Simulation summary

compound	system	functional	remark	result
one oxygen atom introduced into the amorphous Ru₅₀Zr₅₀ structure	in one cell, at the highest saddle of the easiest endless path, with nearby atoms Zr 2.07, Ru 2.11, Zr 2.19, Ru 2.34 Å away, without zero-point energy	RPBE on rescaled r²SCAN geometries	not checked against measurements; for H in metallic glasses such barriers are mostly above the measured ones; a learned potential made the glass	Ea,perm (per atom, vs. triplet O₂ gas) -2.23 eV; Ea,diff 1.73 eV
amorphous Ga₂O₃	-	DD-PBE0 on r²SCAN+rVV10 cells	a learned potential made the glass	calculated band gap measured between the tail-state edges 4.93 eV